DFT-r2SCAN gives a neutral La vacancy in LaAu (Cmcm) (under -0.5% of biaxial strain in the (001) plane, 24-atom cell) a density of states within about 0.4 eV of the Fermi level of 0.787 states/eV per atom.
PW91 predicts that Ti3CN2 (P-3m1) has a density of states within about 0.4 eV of the Fermi level of 0.372 states/eV per atom.